DFT results

| compound | case | theory | remark | smallest In-to-N distance r_min [Å] | average bond vector change in regions remote from the dopants [Å] |
|---|---|---|---|---|---|
| unsupported (10-10) nanosheet of 6 cation layers taken from the wurtzite polymorph of ZnO (P6_3mc) | 2×1, no adsorbates, 1 In_Zn + 1 N_O / 34 Å², dopants in the outermost cation layer | r2SCAN+rVV10 | not checked against measurements | 2.06 | 0.00 |